Calculated properties

Crystal & System & Functional & Remark & Equilibrium trap charge state with E_F at E_v of a-Si3N4 [e] & Equilibrium defect charge in the n-type limit, E_F = E_C of amorphous Si3N4 [e] \\
\hline
N dangling bond (back-bonded to two Si) near the SiO2/Si3N4 interface & 6.6 Å into the a-Si3N4 from interface 2 & DFT (r2SCAN) & one site in one model; shallow levels aren't counted & 1 & -1 \\